DFT results

| crystal | space group | system | method | E_f [eV] |
|---|---|---|---|---|
| intermetallic CaMg4Ag2 | P42/mnm | neutral interstitial N atom (N(i)), pure-element reservoirs, 28-atom supercell | SevenNet-l3i5 (machine-learned potential) | -0.27 |